Calculated properties

Task: estimate the r2SCAN + spin-orbit coupling result for CrPdAu6 (P4/mmm).
Answer: magnetic anisotropy constant 0.61 MJ/m³ and magnetic anisotropy energy 0.52 meV per magnetic atom

Task: estimate the r2SCAN+rVV10 result for C18H18N8NiO2 (P-1).
Answer: nearest neighbours (O–H) 0.99 Å, nearest neighbours (C–H) 1.08 Å, nearest neighbours (C–N) 1.17 Å and nearest neighbours (Ni–N) 2.05 Å